1. Ca4RhZn3 (space group Pmm2): r2SCAN volume per atom 25.1 A^3/atom
2. CoRuIr4 (space group Cmc2_1, No. 36): r2SCAN modulus of the Co atomic spin moment with SO coupling 1.84 Bohr magnetons, modulus of the Ru atomic spin moment with SO coupling 0.18 Bohr magnetons